crystal  symmetry  theory  electronic DOS in a window of about ±0.2 eV centered on the Fermi energy [states/eV per atom]
tetragonal NiPt2Y3  #123  r²SCAN  0.536